According to HSE06, a substitutional rhodium impurity at the indium site in bixbyite In2O3 (charge +1, spin 1/2, on the In site with 6 O at a mean 2.18 Å, about Ci symmetry, nucleus: In with 6 O at 2.13 to 2.24 Å, 3.34 Å from the atom with the most spin, mean of 2 alike) (remark: the isotropic part lacks core polarization) has a ¹¹⁵In hyperfine A-tensor eigenvalue with the smallest absolute value of -9.56 MHz, an indium-115 hyperfine tensor eigenvalue with the second-largest absolute value of -10.5 MHz and a largest-magnitude principal value of the ¹¹⁵In hyperfine tensor of -10.6 MHz.